Calculated properties

monoclinic GaTaOCl4 (C2); PBEsol (remark: doubtful: it includes the strain energy of another functional's geometry); formation energy -1.6 eV/atom
trigonal CdTlSbCl6 (P312); r2SCAN; formation energy -1.1 eV/atom
monoclinic AgScCa2Te4 (P2/m); HSE06; formation energy -1.3 eV/atom
monoclinic ZnHg2Cd2Se4S (Cm); HSE06; formation energy -0.6 eV/atom
tetragonal MoHfSi4 (P4/mmm); PBEsol; formation energy -0.5 eV/atom
orthorhombic In2Al2Cu4La3 (Fmm2); r2SCAN (remark: doubtful: it includes the strain energy of another functional's geometry); formation energy -0.4 eV/atom
PdNiAu2Sn6 (P21/c); r2SCAN; formation energy -0.1 eV/atom
orthorhombic TaAgSeS2 (Cmcm); LDA (remark: doubtful: it includes the strain energy of another functional's geometry); formation energy -0.8 eV/atom
monoclinic HfZrS3Se (Cm); rev-vdW-DF2; formation energy -1.6 eV/atom
CsF2 (I4/mmm); PBEsol; formation energy -1.8 eV/atom
CaGe2As2 (R-3m); r²SCAN+rVV10; formation energy -0.5 eV/atom
rhombohedral Ba3SiS2O3 (R3m); HSE06; formation energy -2.5 eV/atom